{"compound": "amorphous SiO2 with 4.1 OH per nm²", "system": "reaction O-H* + Mo(cht)(CO)3 → O-Mo(CO)3(cht·H)* (Mo(cht)(CO)3 = tricarbonyl(cycloheptatriene)molybdenum), 1.45 nm² cell", "method": "ωB97M-V//r²SCAN+rVV10", "remark": "not checked against measurements; one patch of a glass that a learned potential made; the slab has a lower form", "ΔE, separated reactants → adsorbed products [eV]": -1.28}